First-principles data

vanadium molybdenum nitride (VMo3N4) (#194) by PBEsol => computed VBM–CBM gap 0.00 eV
LiSbTe2 (P-3m1) by PBEsol => computed VBM–CBM gap 0.55 eV